Computed values

Formula; Space group; Case; Method; Remark; Formation enthalpy [eV/atom]; experiment
Nb3S4; P-3m1, trigonal; atomically thin sheet, number of layers: 1; vdW-DF3-opt2; -; -1.24; -
Ti2ScSb; Cmcm, orthorhombic; -; r2SCAN meta-GGA; -; -0.64; -
ordered Ba0.5Sr0.5; Fd-3m, cubic; -; HSE06 hybrid DFT; doubtful: it includes the strain energy of another functional's geometry; 0.02; -
Zr8N2O3; C2/m, monoclinic; -; HSE06 hybrid DFT; doubtful: it includes the strain energy of another functional's geometry; -1.86; -
CuKH2; I-42d, tetragonal; -; DFT (PBEsol); -; -0.13; -
VW3Cr4; P4/mmm; -; r2SCAN+rVV10; -; 0.10; -
Cu2MnGe; Cmcm, orthorhombic; -; HSE06 hybrid DFT; -; -0.07; -
Ir5Mo4Mg; P4/mmm, tetragonal; -; SOGGA; doubtful: it includes the strain energy of another functional's geometry; -0.30; -
In2Mg6N; Fm-3m, cubic; -; DFT-LDA; doubtful: it includes the strain energy of another functional's geometry; -0.27; -
NiLaSiN; P4/nmm, tetragonal; -; DFT (PBEsol); -; -1.17; -
Sn13Fe2; P-1, triclinic; -; DFT-LDA; doubtful: it includes the strain energy of another functional's geometry; -0.01; -
tetragonal TlS; I4/mcm; -; DFT (PBEsol); -; -0.21; formation enthalpy -52.72 kJ/mol (298 K)
Ag6GeSO8; I41/amd, tetragonal; -; r2SCAN meta-GGA; -; -0.86; -
Cu6Ni4RuCo; Cm, monoclinic; -; PET-OMat-S (machine-learned potential); -; 0.09; -
ordered Hf0.5Ti0.5RhSi; Pmn21, orthorhombic; -; DFT (PBEsol); -; -1.07; -
In2Pt3CuCe4; Amm2, orthorhombic; -; DFT (PBEsol); -; -0.77; -
Au3Sc; Pmmn, orthorhombic; -; PET-OMat-S (machine-learned potential); -; -0.66; -
IrCo2AlY2; C2/m, monoclinic; -; revTPSS; doubtful: it includes the strain energy of another functional's geometry; -0.47; -
ULi2Br6; C2/m, monoclinic; -; HSE06 hybrid DFT; doubtful: it includes the strain energy of another functional's geometry; -1.76; -
lead(II) oxide (PbO); P63mc, hexagonal; -; MACE-MPA-0 (machine-learned potential); doubtful: it includes the strain energy of another functional's geometry; -1.19; PbO (litharge, P4/nmm): formation enthalpy -219 kJ/mol (298 K)
Ti4InGeN2; P-6m2; -; r2SCAN meta-GGA; -; -1.26; -
AcCN2F; P21/m, monoclinic; -; r2SCAN+SOC; doubtful: it includes the strain energy of another functional's geometry; -1.95; -
ordered Mg0.4Cd0.6Se0.2S0.2Te0.6; C2221, orthorhombic; -; SevenNet-0 (machine-learned potential); -; -0.71; -
AuTlI6; C2/m, monoclinic; -; HSE06 hybrid DFT; -; -0.32; -